{"compound": "Sn-doped polar orthorhombic HfO2 (Pca2₁) with Sn on 6.25% of cation sites", "system": "uniform switching through the tetragonal structure, (001) film, ε_biax = 0%, one quasirandom Hf30Sn2O64 cell", "method": "r2SCAN+rVV10", "remark": "this method missed its lab check; real films switch at far lower fields", "forward-switching intrinsic Ec, from the steepest gradient of the energy–polarization path [MV/cm]": 20.5, "intrinsic Ec from the steepest slope of the path (backward) [MV/cm]": 19.8}